wurtzite AlN alloyed with Zn and Si at 8.33% and 8.33% of the cation sites, respectively, film orientation (0001), +1% biaxial strain, single quasi-random Al40Zn4Si4N48 supercell, lowest unconstrained path located for switching 48 formula units by HSE06 on r²SCAN+rVV10 geometries -> calculated energy gap (at the transition state) 4.33 eV
amorphous Al2O3 with 7.2 OH per nm², surface Al atom (bonded to 4 O, and to C of the adsorbate; 1.5 Å below the adsorbate-free surface's top heavy atom) beside reacted ZnEt2 (split into C2H5Zn (on O) and C2H5 (on Al)), coverage 0.45 per nm² by r²SCAN on r²SCAN+rVV10 geometries (remark: one small patch, and a learned potential made the glass; the surface is metastable, as it has a lower form; other products may be lower) -> Bader effective charge of aluminum in the ground state 2.46 e, net Bader charge of the core-ionized aluminum atom, core-hole charge included 2.76 e
clean copper (111) surface, inhibitor layer of CF3COOH (bound by CF3COOH → C2O2F3* + ½ H2), surface cell area 1.48 nm² by r²SCAN+rVV10 (remark: this method missed its lab check on layers' densities and losses) -> ΔE_rxn per added molecule, 0 → 0.7 nm⁻² -0.92 eV, ΔE_rxn per added molecule, 0.7 → 1.3 nm⁻² -1.02 eV, ΔE_rxn per added molecule, 1.3 → 2 nm⁻² -0.96 eV, ΔE_rxn per added molecule, 2 → 2.7 nm⁻² -1.03 eV, ΔE_rxn per added molecule, 2.7 → 3.4 nm⁻² -1.02 eV, ΔE_rxn per added molecule, 3.4 → 4 nm⁻² -1.14 eV
β-Si3N4, interstitial Au atom, overall spin moment 1 μB when the defect charge is 0, 0 μB when it is -1 by HISS (remark: such values missed their lab check) -> vertical emission energy for radiative capture of an electron by the defect in charge state 0 1.55 eV, vertical defect-to-conduction-band transition energy, initial charge -1 3.35 eV, vertical emission energy for radiative hole capture at charge state -1 3.28 eV, vertical photoionisation energy for hole release from charge state 0 5.07 eV
dissociation of adsorbed CH2CHCHCH2 into adsorbed CH2CHCHCH and H on Ru(0001) by optB88-vdW//rev-vdW-DF2 (remark: the same calculation in rev-vdW-DF2 missed its lab check) -> Ea from the adsorbed reactant 0.37 eV, apparent activation energy relative to the gas-phase reactant -1.90 eV
monoclinic ZrO2 [P21/c], substitutional Si impurity at the Zr site, spin magnetic moments of 1 and 0 μB in charge states +1 and 0, respectively, metastable in charge state 0 by DD-r²SCAN (remark: it has rearranged away from the named sites) -> (+/0) level relative to the valence band maximum 1.48 eV, (+/0) level's depth below the conduction band minimum 4.53 eV
AlH(CH3)2F(ads) → Al(CH3)2F(ads) + H(ads) on IrAl(110) with mixed Al/Ir termination by harmonic transition-state theory on optB88-vdW//rev-vdW-DF2 (remark: the same calculation in rev-vdW-DF2 missed its lab check on barriers) -> common logarithm of the rate constant of the back reaction in s⁻¹ per site, at 300 °C and unit coverages 10.7
HfO2(-111) (monoclinic, hydroxylated, terminal OH 2.3/nm², bridging OH 2.3/nm²), band of the O-H stretch of weakly hydrogen-bonded OH bonded to Hf (one mode per cell) at the reacting site before the step (O)2HfCl2* + H2O → (O)2HfCl(OH)* + HCl (earlier: HfCl4 binds at O-H and loses Cl as HCl, then the grafted group loses Cl as HCl to another O-H), 1.3 nm² surface cell by DFT (PBEsol) (remark: not checked against measurements) -> integrated IR absorption intensity per cell, polarised along the surface normal 18 km/mol